Within DFT (r2SCAN), a (103)-oriented tetragonal NiPd5 surface (P4/mmm) (top layer NiPd5, then NiPd5) is found to have a half the trace of the surface stress tensor (tensile positive) of 2.1 N/m.